Computed values

* CsKCu₂C₄ [P4/mmm, tetragonal]: SevenNet-0 (machine-learned potential) elastic stiffness c44 2.94 GPa, Poisson's ratio (Voigt–Reuss–Hill average) 0.257
* Y₃PdAg₂ [P4/mmm, tetragonal]: MACE-MPA-0 (machine-learned potential) elastic stiffness c44 30.59 GPa, Poisson's ratio (Voigt–Reuss–Hill average) 0.308, longitudinal wave velocity of the polycrystalline aggregate 3.935 km s⁻¹, shear sound speed (polycrystalline) 2.072 km s⁻¹, elastic Debye temperature θ_D 240.7 K
* Nb₂RuCu₃ [P6₃/mmc, hexagonal]: PET-OMat-S (machine-learned potential) elastic stiffness c44 64.42 GPa, Poisson's ratio (Voigt–Reuss–Hill average) 0.355, longitudinal wave velocity of the polycrystalline aggregate 5.316 km s⁻¹, shear sound speed (polycrystalline) 2.521 km s⁻¹, elastic Debye temperature θ_D 348.3 K
* Cd₃Al₂O₆ [R3m, rhombohedral]: MACE-MPA-0 (machine-learned potential) elastic stiffness c44 9.63 GPa, Poisson's ratio (Voigt–Reuss–Hill average) 0.426
* La₆Pt₂Au [P3̄1m, trigonal]: PET-OMat-S (machine-learned potential) elastic stiffness c44 11.35 GPa, Poisson's ratio (Voigt–Reuss–Hill average) 0.403, longitudinal wave velocity of the polycrystalline aggregate 2.589 km s⁻¹, shear sound speed (polycrystalline) 1.045 km s⁻¹, elastic Debye temperature θ_D 107.1 K
* Cu2CdSiSe4 [I-42m]: SevenNet-0 (machine-learned potential) elastic stiffness c44 21.54 GPa, Poisson's ratio (Voigt–Reuss–Hill average) 0.374, longitudinal wave velocity of the polycrystalline aggregate 3.896 km s⁻¹, shear sound speed (polycrystalline) 1.748 km s⁻¹, elastic Debye temperature θ_D 206.2 K
* WRu₈ [I4/mmm, tetragonal]: MACE-MPA-0 (machine-learned potential) elastic stiffness c44 236.2 GPa, Poisson's ratio (Voigt–Reuss–Hill average) 0.262, longitudinal wave velocity of the polycrystalline aggregate 6.716 km s⁻¹, shear sound speed (polycrystalline) 3.812 km s⁻¹, elastic Debye temperature θ_D 520.1 K
* Hf₃Mn₃Ru₄Ir₂ [P4/mmm, tetragonal]: SevenNet-l3i5 (machine-learned potential) elastic stiffness c44 52.53 GPa, Poisson's ratio (Voigt–Reuss–Hill average) 0.373, longitudinal wave velocity of the polycrystalline aggregate 4.420 km s⁻¹, shear sound speed (polycrystalline) 1.991 km s⁻¹, elastic Debye temperature θ_D 266.2 K
* RuCo₅ [P6̄2m, hexagonal]: MACE-MPA-0 (machine-learned potential) elastic stiffness c44 84.69 GPa, Poisson's ratio (Voigt–Reuss–Hill average) 0.291, longitudinal wave velocity of the polycrystalline aggregate 5.937 km s⁻¹, shear sound speed (polycrystalline) 3.221 km s⁻¹, elastic Debye temperature θ_D 475.5 K
* Hf6Sb2As [P-62m]: PET-OMat-S (machine-learned potential) elastic stiffness c44 68.15 GPa, Poisson's ratio (Voigt–Reuss–Hill average) 0.331, longitudinal wave velocity of the polycrystalline aggregate 3.907 km s⁻¹, shear sound speed (polycrystalline) 1.964 km s⁻¹, elastic Debye temperature θ_D 237.2 K
* CsInI3 [R-3]: SevenNet-l3i5 (machine-learned potential) elastic stiffness c44 5.08 GPa, Poisson's ratio (Voigt–Reuss–Hill average) 0.316, longitudinal wave velocity of the polycrystalline aggregate 1.814 km s⁻¹, shear sound speed (polycrystalline) 0.942 km s⁻¹, elastic Debye temperature θ_D 85.64 K
* Ti2Cu2WRu3 [P4mm], on the lattice of Ta2Ti2WRu3: SevenNet-0 (machine-learned potential) elastic stiffness c44 31.83 GPa, Poisson's ratio (Voigt–Reuss–Hill average) 0.399, longitudinal wave velocity of the polycrystalline aggregate 4.191 km s⁻¹, shear sound speed (polycrystalline) 1.722 km s⁻¹, elastic Debye temperature θ_D 231.1 K